[DFT (r2SCAN)] Ti4C5 (space group I4/m), on the lattice of Ti4N5: mean distance to the nearest neighbour = 2.056 Å, mean distance from the C site to its first shell of neighbours = 2.086 Å
[DFT (r2SCAN)] Zr4Fe7Ge6 (space group Im-3m), +4.5% biaxial strain in the (001) plane, other dimensions held: mean distance to the nearest neighbour = 2.647 Å, shortest distance from Fe to its first shell of neighbours = 2.546 Å, longest distance from Fe to its first shell of neighbours = 2.648 Å
[hybrid DFT (HSE06)] ordered Ba0.25Ca0.75Se (space group Cmmm), on the lattice of BaCa3S4: mean distance to the nearest neighbour = 2.893 Å, mean distance from the Se site to its 6 nearest neighbours = 2.950 Å
[DFT (r2SCAN)] Cs2RbAgF6 (space group Fm-3m), on the lattice of Cs2RbCuF6: mean distance to the nearest neighbour = 2.335 Å, mean distance from the Ag site to its 6 nearest neighbours = 2.055 Å